Simulation summary

| formula | space group | observed | theory | reflectance at 589 nm [%] | refractive index at 589 nm | extinction coefficient at 589 nm | refractive index at 193 nm | extinction coefficient at 193 nm |
|---|---|---|---|---|---|---|---|---|
| InN (indium nitride) | P4_2/mnm | InN (P63mc): refractive index 3.12 (near the band-gap wavelength) | GGA-PBEsol | 21.31 | 2.583 | 0.540 | 2.023 | 1.184 |